HSE06 ΔSCF on r2SCAN+rVV10 geometries run on (101) surface of α-cristobalite SiO₂ with a single-silanol density of 4.9 nm⁻², Mn atom (in C3MnO3; bonded to 3 C, and to 2 O of the surface) of the adsorbed product of the step O-H* + Mn(MeCp)(CO)3 → O-Mn(CO)3* + MeCpH, coverage 0.61 per nm² (remark: not checked against measurements; the product may have lower forms; less sure for a transition metal in a compound) finished: core-level Mn 2p3/2 binding-energy shift (relative to Mn bonded to 8 C in gaseous Mn(MeCp)(CO)3) = 0.80 eV